{"formula": "4-layer stack of H-MoTe2 in AbA BcB CaC AcA stacking", "case": "stacking order: bottom → top, anions: uppercase", "xc": "HSE06 on r²SCAN+rVV10 geometries", "remark": "not checked against measurements", "layer 1 character of the conduction-band minimum (bottom layer = 1) [%]": 25, "layer 2 character of the conduction-band minimum (bottom layer = 1) [%]": 38, "layer 3 character of the conduction-band minimum (bottom layer = 1) [%]": 26, "layer 4 character of the conduction-band minimum (bottom layer = 1) [%]": 11}
{"formula": "a 4-layer stack of WS2 in AbA CaC AbA BaB stacking", "case": "sites lettered from the bottom, anions in capitals", "xc": "HSE06 on r²SCAN+rVV10 geometries", "remark": "not checked against measurements", "layer 1 character of the conduction-band minimum (bottom layer = 1) [%]": 0.00, "layer 2 character of the conduction-band minimum (bottom layer = 1) [%]": 100, "layer 3 character of the conduction-band minimum (bottom layer = 1) [%]": 0.00, "layer 4 character of the conduction-band minimum (bottom layer = 1) [%]": 0.00}
{"formula": "4L WSe2 (AbA BaB AcA CaC)", "case": "stacking order: bottom → top, anions: uppercase", "xc": "r²SCAN+rVV10", "remark": "not checked against measurements", "layer 1 character of the conduction-band minimum (bottom layer = 1) [%]": 22, "layer 2 character of the conduction-band minimum (bottom layer = 1) [%]": 42, "layer 3 character of the conduction-band minimum (bottom layer = 1) [%]": 26, "layer 4 character of the conduction-band minimum (bottom layer = 1) [%]": 10}